rMS-RPBEl predicts that CaPdAgPb2 [I-4m2] has a mean density of states in a window of roughly ±0.2 eV centred on EF of 0.471 states/eV per atom.